DFT results

H-occupied O vacancy in amorphous In-Si oxide with In:Si = 5:1, Fermi level at the conduction band minimum, against ½O2 and ½H2 by HSE06 (remark: a learned potential made the glass; not checked against measurements) -> standard deviation of the site-dependent formation energy for the charge state q = +1 0.42 eV
amorphous oxide with a metal composition of In:Ga:Zn = 2:3:1, O atom (bonded to 1 In and 2 Ga at 1.84 to 2.14 Å), defect-free, quenched sample 8 by r2SCAN (remark: such values missed their lab check; a learned potential made the glass) -> ¹⁷O QCC (C_Q) 5.42 MHz, quadrupolar asymmetry 0.09